| compound | space group | case | functional | remark | result |
|---|---|---|---|---|---|
| ZrSnO4 | C2 | +1% (001) biaxial strain | r2SCAN meta-GGA | - | energy relative to the unstrained structure -0.038 meV per atom; ⟨σ_∥⟩ (tension positive) 0.198 GPa |
| orthorhombic caesium lead bromide | - | +2.4% (001) biaxial strain | DFT (PBE) | - | energy relative to the unstrained structure 2.924 meV per atom; ⟨σ_∥⟩ (tension positive) 0.460 GPa |
| AgTe3 | Im-3m | -0.75% uniaxial strain along [111] | MACE-MPA-0 (machine-learned potential) | - | energy relative to the unstrained structure 0.158 meV per atom; uniaxial stress (+ tensile, − compressive) -0.231 GPa |
| CdZnO2 | P3m1 | -0.75% (0001) biaxial strain | DFT (PBEsol) | - | energy relative to the unstrained structure 0.786 meV per atom; ⟨σ_∥⟩ (tension positive) -1.073 GPa |
| Au2ClBr | I41md | -3.6% biaxial strain in the (001) plane, other dimensions held | DFT (PBE) | - | energy relative to the unstrained structure 5.939 meV per atom; ⟨σ_∥⟩ (tension positive) -0.907 GPa |
| wurtzite CdS | P63mc | -1.6% biaxial strain in the (0001) plane | Stillinger-Weber (force field) | - | energy relative to the unstrained structure 5.645 meV per atom; ⟨σ_∥⟩ (tension positive) -2.331 GPa |
| MgZnO2 | R-3m | -2.4% biaxial strain in the (0001) plane | DFT (PBEsol) | - | energy relative to the unstrained structure 13.27 meV per atom; ⟨σ_∥⟩ (tension positive) -9.445 GPa |
| rhombohedral germanium(II) telluride | - | uniaxial strain ∥ [0001]: +1.2% | DFT (PBEsol) | - | energy relative to the unstrained structure 0.504 meV per atom; uniaxial stress (+ tensile, − compressive) 0.554 GPa |
| L12 Fe3Ni | - | uniaxial strain ∥ [001]: +1% | EAM (force field) | - | energy relative to the unstrained structure 0.285 meV per atom; uniaxial stress (+ tensile, − compressive) 0.916 GPa |
| ZrO2 | P42/nmc | -1% biaxial strain in the (001) plane | rev-vdW-DF2 | doubtful: the cell isn't fully relaxed | energy relative to the unstrained structure 4.123 meV per atom; ⟨σ_∥⟩ (tension positive) -5.739 GPa |
| MnGeN2 | P3m1 | +2% biaxial strain in the (0001) plane | SevenNet-0 (machine-learned potential) | not the ground state | energy relative to the unstrained structure 4.133 meV per atom; ⟨σ_∥⟩ (tension positive) 2.765 GPa |
| Cd2Zn6SeS5Te2 | Cmm2 | -1% (001) biaxial strain | Stillinger-Weber (force field) | - | energy relative to the unstrained structure 1.951 meV per atom; ⟨σ_∥⟩ (tension positive) -1.329 GPa |
| Ni2AgSn | Fm-3m | uniaxial strain ∥ [111]: -3% | PET-MAD-S 1.6 (machine-learned potential) | - | energy relative to the unstrained structure 8.369 meV per atom; uniaxial stress (+ tensile, − compressive) -6.577 GPa |
| SnGe2Si2 | Cm | +0.5% biaxial strain in the (001) plane | DFT (PBEsol) | - | energy relative to the unstrained structure 0.461 meV per atom; ⟨σ_∥⟩ (tension positive) 0.684 GPa |
| indium mononitride | - | +0.8% (0001) biaxial strain | DFT-LDA | - | energy relative to the unstrained structure 1.362 meV per atom; ⟨σ_∥⟩ (tension positive) 2.113 GPa |
| K5AgSe3 | P-62m | +1.5% (0001) biaxial strain | PET-OMat-S (machine-learned potential) | - | energy relative to the unstrained structure 2.381 meV per atom; ⟨σ_∥⟩ (tension positive) 0.616 GPa |
| stannic sulfide | Fd-3m | +2.25% (001) biaxial strain, out-of-plane dimension fixed | DFT (PBE) | - | energy relative to the unstrained structure 6.122 meV per atom; ⟨σ_∥⟩ (tension positive) 1.771 GPa |
| ilmenite-type manganese metastannate | R-3 | +3% (0001) biaxial strain | rigid-ion Morse (force field) | - | energy relative to the unstrained structure 20.18 meV per atom; ⟨σ_∥⟩ (tension positive) 8.592 GPa |
| BaGaGeH | P3m1 | +1.5% (11-20) biaxial strain | r2SCAN meta-GGA | - | energy relative to the unstrained structure 2.861 meV per atom; ⟨σ_∥⟩ (tension positive) 1.544 GPa |
| TaW6 | C2/m | -3.6% (001) biaxial strain, out-of-plane dimension fixed | EAM (force field) | - | energy relative to the unstrained structure 95.63 meV per atom; ⟨σ_∥⟩ (tension positive) -28.52 GPa |
| Ga5AlAs6 | P3m1 | -1.2% (0001) biaxial strain | GFN1-xTB (tight binding) | - | energy relative to the unstrained structure 1.917 meV per atom; ⟨σ_∥⟩ (tension positive) -1.247 GPa |
| Ga5P2As3 | R3m | +2.25% [11-20] uniaxial strain, lateral dimensions fixed | PET-OMAD-S+D3(BJ) (machine-learned potential) | - | energy relative to the unstrained structure 4.339 meV per atom; uniaxial stress (+ tensile, − compressive) 2.914 GPa |
| Zn5S3Te2 | C2 | uniaxial strain ∥ [010]: +3% | PET-OMat-S (machine-learned potential) | - | energy relative to the unstrained structure 3.263 meV per atom; uniaxial stress (+ tensile, − compressive) 1.512 GPa |
| GeSi9 | R3m | uniaxial strain ∥ [1-100]: +1% | Tersoff (force field) | - | energy relative to the unstrained structure 0.886 meV per atom; uniaxial stress (+ tensile, − compressive) 1.403 GPa |